crystal & space group & system & theory & remark & result \\
\hline
WSi2 & I4/mmm & free-standing 0.68 nm thick (110) film, 3 atomic layers, with 5.6 F atoms/nm² adsorbed in an ordered layer on the top face & r²SCAN & this method missed its lab check on elements' work functions; magnetic here, unlike the bulk, perhaps spuriously & WF (avg. of top and bottom faces) 5.23 eV \\
S adsorbed on clean Cu(110), coverage 11.2 nm⁻² & - & in-plane supercell area: 0.72 nm2 & rev-vdW-DF2//r2SCAN+rVV10 & a rebuilt layer, which a real surface needn't reach; r2SCAN+rVV10 missed its lab check on level shifts & electron work function 5.49 eV; Δφ vs. the unmodified surface 0.76 eV \\
pseudomorphic Ta film on the bare TaC(100) surface & - & 3-ML overlayer & r2SCAN+rVV10 & - & surface work function 4.09 eV; min. distance, first deposited layer to substrate carbon atoms 2.15 Å; q_Bader per atom (first layer) 0.42 e; magnitude of the Hirshfeld spin moment per top-layer atom 0.00 μ_B; d-band center of the topmost atomic layer (EF = 0) 0.78 eV \\
TiAl & P4/mmm & free-standing 0.61 nm thick (001) film, indices of the four-atom cell, 3 atomic layers, both faces Al-terminated & RPBE on rescaled r2SCAN geometries & this method missed its lab check on elements' work functions & Φ 3.90 eV \\
an adlayer of atomic P on Pt(111) & - & 1.29 nm² cell & rev-vdW-DF2 & the surface itself rearranges; may be far too high, as forms that rebuild the surface were set aside & Φ at 14.8 adsorbates per nm² 4.71 eV; mean Bader charge per adsorbate at 14.8 per nm² 0.16 e \\
PtSi & Pnma, no. 62 & unsupported nanowire of diameter 0.57 nm with its axis along [010], made, 6 atoms/cell, cell formula Pt3Si3 & r²SCAN & this method missed its lab check on elements' work functions; magnetic here, unlike the bulk, perhaps spuriously & Φ 4.70 eV \\
IrAl & Pm-3m, no. 221 & unsupported nanowire of diameter 0.49 nm with its axis along [110], made, 6 atoms/cell, cell formula Al3Ir3 & r²SCAN & this method missed its lab check on elements' work functions; magnetic here, unlike the bulk, perhaps spuriously & Φ 4.57 eV \\
pseudomorphic Ir on V(100) & - & 3 monolayers & r2SCAN+rVV10 & the slab's magnetism may be an artefact & surface work function 5.86 eV; min. distance, first deposited layer to substrate vanadium atoms 2.52 Å; q_Bader per atom (first layer) -0.88 e; magnitude of the Hirshfeld spin moment per top-layer atom 0.00 μ_B; d-band center of the topmost atomic layer (EF = 0) -1.97 eV \\
adsorbed layer of I atoms on Si-terminated NbSi2(10-12) & - & periodic surface cell of 1.53 square nanometres & rev-vdW-DF2 & the surface itself rearranges & Φ at 6.5 adsorbates per nm² 4.72 eV; mean Bader charge per adsorbate at 6.5 per nm² -0.38 e; Φ at 7.8 adsorbates per nm² 4.92 eV; mean Bader charge per adsorbate at 7.8 per nm² -0.35 e \\
adlayer of CN on the Si termination of NiSi2(111) & - & periodic surface cell of 1.15 square nanometres & rev-vdW-DF2 & the surface itself rearranges; may be far too high, as forms that rebuild the surface were set aside & Φ at 15.6 adsorbates per nm² 8.45 eV; mean Bader charge per adsorbate at 15.6 per nm² -1.42 e \\
NiAl & Pm-3m, no. 221 & unsupported nanowire of diameter 0.47 nm with its axis along [110], made, 6 atoms/cell, cell formula Al3Ni3 & r²SCAN & this method missed its lab check on elements' work functions; magnetic here, unlike the bulk, perhaps spuriously & Φ 4.12 eV \\
initially bare Mo(100), after adsorbing 1.3 S per nm² & - & 0.79 nm² cell & r2SCAN+rVV10 & a rebuilt layer, which a real surface needn't reach; r2SCAN+rVV10's magnetism here may be an artefact; this method missed its lab check on level shifts & electron work function 4.03 eV; Δφ vs. the unmodified surface -0.12 eV \\